First-principles data

Q: What does r2SCAN+U give for MnGeBO5 in Cmme?
A: The ΔH<sub>f</sub> is -2.05 eV/atom.

Q: What does r2SCAN meta-GGA give for Ti<sub>6</sub>MnGe in P-4, tetragonal?
A: The V/N is 16.5 A^3/atom.

Q: What does r2SCAN+U give for Zn<sub>3</sub>NiO<sub>4</sub> in Cm, monoclinic?
A: The total magnetic moment per atom is 0.00 Bohr magnetons per atom.

Q: What does r2SCAN+U give for Ca<sub>2</sub>NiMoO<sub>6</sub> in R3, rhombohedral (remark: the magnetic order is undecided)?
A: The max. atomic moment is 1.69 Bohr magnetons, the J<sub>s</sub> is 0.19 T and the energy gain of the FM state over the most stable alternative spin configuration is 0.0 meV per magnetic atom.

Task: estimate the r2SCAN meta-GGA result for PdV<sub>2</sub>S<sub>4</sub> in C2/m, monoclinic.
Answer: bulk modulus 86 GPa

Q: What does r2SCAN meta-GGA give for SrSn<sub>2</sub>Se<sub>5</sub> in Pna2<sub>1</sub>, orthorhombic?
A: The ΔH<sub>f</sub> is -0.88 eV/atom.

Q: What does r2SCAN+U give for Cu<sub>2</sub>Ni<sub>5</sub>O<sub>8</sub> in I4/m, tetragonal (remark: not an altermagnet)?
A: The maximum spin polarization of the current over all directions is 0.00 %, the largest altermagnetic band splitting is 0.00 eV and the mean altermagnetic band splitting is 0.000 eV.

Q: What does r2SCAN meta-GGA give for V<sub>2</sub>CuSn in P4<sub>2</sub>/mmc, tetragonal?
A: The mass density is 7.60 g/cm3, the E<sub>compound</sub> − E<sub>competing</sub> phases is 90 meV atom⁻¹, the cohesion energy is 4.16 eV/atom and the D(E<sub>F</sub>) is 0.41 per eV per atom.

Q: What does r2SCAN meta-GGA give for Zr2OsIrSb in P3m1?
A: The ΔH<sub>f</sub> is -0.65 eV/atom.

Task: estimate the r2SCAN+U+rVV10 result for Bi<sub>2</sub>Fe<sub>2</sub>O<sub>5</sub> in P-3, trigonal.
Answer: V/N 14.0 A^3/atom

Task: estimate the r2SCAN meta-GGA result for Ru<sub>3</sub>Pt<sub>3</sub>Ga in P1, triclinic.
Answer: mass density 15.61 g/cm3, E<sub>compound</sub> − E<sub>competing</sub> phases 80 meV atom⁻¹, cohesion energy 5.73 eV/atom and D(E<sub>F</sub>) 0.69 per eV per atom

Q: What does AFQMC on cohesion (with the RPA's size correction) give for BaCaZr2O6 in Imm2?
A: The AFQMC cohesive energy is 6.85 eV/atom and the correlation share of E<sub>coh</sub> is 32 %.